Calculated properties

compound, space group, functional, min. optical phonon freq. at Γ (imag. as negative) [1/cm], ε∞ (isotropic average), long-wavelength index of refraction (isotropic average), optical birefringence (extraordinary minus ordinary)
YBiF₆, "Fm-3m, cubic", r2SCAN, 12.56, 2.131, 1.460, 0.000